Calculated properties

HF adsorbed on bare MgO(100), coverage 0.71 per nm², reacted: split into F (on Mg) and H (on O), 1 F-H bond opened by HSE06-D3//r2SCAN+rVV10 (remark: not checked against measurements) => reactive adsorption energy relative to the gas-phase molecule (negative = exothermic) -1.10 eV
an isolated pair of neutral Mo and Ba atoms, lowest electronic state found, relative to the separate atoms by scalar-relativistic LDA (remark: not checked against measurements) => E_int at R = 0.8 Å 640.4 eV, E_int at R = 0.9 Å 406.4 eV, E_int at R = 1 Å 263.7 eV, E_int at R = 1.1 Å 171.0 eV, E_int at R = 1.2 Å 112.2 eV, E_int at R = 1.3 Å 72.94 eV
clean monoclinic ZrO2(-111), reaction SiMe3(NMe2) → SiMe3* + NMe2* (dissociative adsorption), surface supercell of 1.33 nm² by ωB97M-V//r2SCAN+rVV10 (remark: not checked against measurements) => ΔE_ads before reaction (negative if bound) -1.46 eV, reaction energy ΔE, separated reactants → product -1.06 eV, reaction energy ΔE, separated reactants → product, at the most favorable site found -1.98 eV
La_i in amorphous InGaZnO4, in charge state +3, mean value across supercells by r²SCAN (remark: not checked against measurements; a learned potential made the glass; a lower path may be missing) => E_m (10 Å, from lowest-energy site) 3.76 eV
fcc Rh(111) / ≈15 Å melt-quenched a-TaN / fcc Rh(111), mean of 3 small samples, listed from the bottom up, close-packed rows parallel, the two leads aligned by r2SCAN + Landauer transport (remark: this method missed its lab check on sharp joins of pure metals; a learned potential made the glass; it has moments that may be an artifact) => Sharvin-corrected specific resistance 8.35 fΩ m²
CoSi2(111) without adsorbates, its outer trilayer consisting of one Co plane between two Si planes, surface Co atom (bonded to 7 Si, and to B of the adsorbate; 0.6 Å below the adsorbate-free surface's top heavy atom) beside intact adsorbed BCl3, θ = 0.91 nm⁻² by r2SCAN ΔSCF on r2SCAN+rVV10 geometries (remark: its lab check passed, but had no case like this; at best metastable, as a reacted form is lower) => Co 2p3/2 BE shift from the substrate signal 0.39 eV, initial-state contribution to the Co 2p3/2 core-level shift relative to the substrate peak 0.34 eV, final-state component of the Co 2p3/2 CLS (referenced to the substrate line) 0.05 eV
bare TiN(100), reaction RuO4 → RuO3* + O* at a full inhibitor layer of trimethoxy(propyl)silane (bound by Si(nPr)(OMe)3 → SiC5H13O2* + CH3O*; 1.7 per nm²), less one molecule per cell,, 1.78 nm² cell, gas at 10 Pa by transition-state theory on rev-vdW-DF2//r2SCAN+rVV10 (remark: not checked against measurements; from a constrained structure, not a true saddle; other bonds change too; with estimated vibrations) => log10(k_rev/s⁻¹) at 250 °C 4.8
F_Se + V_Se pair on opposite faces of a free-standing 2H-WSe2 monolayer by r2SCAN+rVV10 (remark: such values missed their lab check) => (+/0) thermodynamic transition level above the valence band edge 0.60 eV, (+/0) thermodynamic transition level below the conduction band edge 1.10 eV, (+1/0) transition level referenced to vacuum -4.74 eV, (0/-) thermodynamic transition level above the valence band edge 1.52 eV, (0/-) thermodynamic transition level below the conduction band edge 0.18 eV, (0/-1) transition level referenced to vacuum -3.82 eV
Ge(001)-(2×1) with all other surface sites capped by H, reaction H2Se(g) → SeH* + H* (dissociative adsorption) at the two atoms of one dimer (bare Ge and bare Ge), surface supercell of 2.56 nm² by HSE06-D3(BJ)//r2SCAN+rVV10 with a ωB97M-V cluster correction (remark: not checked against measurements) => ΔE_ads before reaction (negative if bound) -0.76 eV, reaction energy ΔE, separated reactants → product -2.15 eV
gaseous WCl3Br2, name: dibromotrichlorotungsten by ωB97M-V without VV10//ωB97X-D3(BJ) => permanent dipole moment 0.57 D
monoclinic Ga2O3, Ni_Ga, 6-fold O-coordinated Ga site, mean distance 2.00 Å, total magnetic moment 1 μB for q = 0 and 2 μB for q = -1 by HISS (remark: a lower electronic state was found; the host also self-traps holes; from an extrapolated curve; such barriers missed their lab check, and real ones can be far lower) => classical activation energy for hole capture at charge -1, from the CC diagram 0.16 eV
zincite (ZnO), nearest-neighbor F_O–Mg_Zn pair, charge +1, atom: Mg with 3 O at 1.93 to 1.94 Å and 1 F at 1.97 Å, part of the defect by PBEsol ΔSCF on r2SCAN geometries (remark: such values missed their lab check, which had only other elements; the frozen core may make Mg's shifts 10 to 20% too large) => Mg 2p core-level binding energy shift relative to substitutional Mg on the Zn site in charge state 0 0.92 eV